compound; space group; system; functional; remark; result
β-Ga2O3; C2/m; molybdenum atom occupying a gallium lattice site (MoGa), charge +1, spin 1, on the Ga site with 6 O at a mean 2.00 Å, about C1 symmetry, nucleus: Ga with 6 O at 1.92 to 2.13 Å, 3.16 Å from the atom with the most spin; DD-PBE0 on HSE06 geometries; the isotropic part lacks core polarization; "isotropic ⁶⁹Ga hyperfine coupling a 46.2 MHz; axial ⁶⁹Ga hyperfine coupling b (A∥ = a + 2b) 1.24 MHz"
Mo3Si; Pm-3n; copper at an interstitial site (Cu_i); PBEsol on r²SCAN geometries; not checked against measurements; solution energy (against bulk Cu) 5.98 eV
single W adatom on α-cristobalite SiO2(101) with 4.9 Si-H per nm²; -; without surface reaction; r²SCAN+rVV10; "this method missed its lab check; rests on an intact structure that is metastable against reacting with the surface"; binding energy against the free atom (positive if bound) 0.42 eV
bare bixbyite In2O3(111); -; "F atom (in F3Si; bonded to Si; one of 3 alike) of reacted SiF4 (split into F3Si (on O) and F (on In)), coverage 0.56 per nm²"; r²SCAN ΔSCF on r²SCAN+rVV10 geometries; "not checked against measurements; other products may be lower"; "core-level F 1s binding-energy shift (relative to F bonded to Si in gaseous SiF4) -2.35 eV; initial-state part of the F 1s shift (relative to F bonded to Si in gaseous SiF4) -0.93 eV; final-state (screening) part of the F 1s shift (relative to F bonded to Si in gaseous SiF4) -1.42 eV"
aminated monoclinic HfO2(001), with 3.8 bridging NH2 and 3.8 bridging OH per nm²; -; reaction N-H* + SiH3(NiPr2) → N-SiH3* + HNiPr2 (first ligand exchange), 1.06 nm² cell; r²SCAN+rVV10; -; "highest occupied level of the slab (before the step, relative to vacuum) -6.02 eV; lowest unoccupied level of the slab (before the step, relative to vacuum) -1.79 eV; change in the cell's outward dipole (at the transition state, from the surface before the step) 0.03 e Å"
hexagonal BN; -; boron–aluminum defect pair (BN–AlB), at the measured lattice, charge +1, spin 1/2, about Cs symmetry, nucleus: N with 3 B at 1.45 Å, 3.15 Å from the atom with the most spin, mean of 2 alike; r²SCAN on HSE06 geometries; -; "quadrupole coupling eQVzz/h of ¹⁴N 0.04 MHz; net spin on the atom (in its Voronoi cell) 0.022 electrons"
amorphous ternary oxide containing indium and gallium in a mole ratio of 3 to 1; -; "O atom (bonded to 3 In and 1 Ga; 3.91 Å from the defect) at interstitial H (charge +1; as a hydroxyl; nearest metals In at 2.6 Å, Ga at 2.6 Å, Ga at 2.7 Å, In at 2.9 Å and In at 2.9 Å)"; LAK on r²SCAN geometries; "such values missed their lab check; a learned potential made the glass"; quadrupole coupling C_Q of ¹⁷O -1.95 MHz
amorphous ternary oxide containing indium and gallium in a mole ratio of 2 to 1; -; "In atom (bonded to 7 O; 3.17 Å from the defect) at interstitial H (charge -1; as H on metal; nearest metals Ga at 1.6 Å, In at 2.1 Å, In at 2.6 Å, In at 3.2 Å and In at 3.5 Å)"; LAK on r²SCAN geometries; "such values missed their lab check, which had only other elements; a learned potential made the glass; usually not the lowest form at this charge"; quadrupole coupling C_Q of ¹¹⁵In -372 MHz